Computed values

At the DFT-HSE06 level, InSc<sub>3</sub>N<sub>4</sub> in Pmmm, no. 47 (+2.4% biaxial strain in the (010) plane, other dimensions held) shows a computed bandgap energy of 1.8 eV.
At the B3LYP level, coesite (SiO2) in C2/c (+0.5% biaxial strain in the (010) plane) shows a computed bandgap energy of 8.0 eV. As measured, unstrained SiO2 (phase not stated) has a band gap of 9.0 eV (300 K).
According to DFT-HSE06, Ga4NP2As in Cm (-1.2% biaxial strain in the (001) plane) has a computed bandgap energy of 0.4 eV.
According to RS-DDH, TaMg<sub>4</sub>PN<sub>6</sub> in Cm, no. 8 has a computed bandgap energy of 4.4 eV.
At the DFT-HSE06 level, Al<sub>2</sub>CO in P-4m2, no. 115 shows a computed bandgap energy of 1.9 eV.
At the DFT-HSE06 level, Ta<sub>2</sub>CdO<sub>6</sub> in Imm2, no. 44 (on the lattice of ZnTa2O6) shows a computed bandgap energy of 4.4 eV.
At the DFT-PBEsol level, Ga<sub>3</sub>AlO<sub>4</sub>F<sub>4</sub> in P-6m2, no. 187 shows a computed bandgap energy of 2.5 eV.
At the DFT (LDA) level, MgCoMn3O8 in P63mc (remark: not the ground state) shows a computed bandgap energy of 0.0 eV.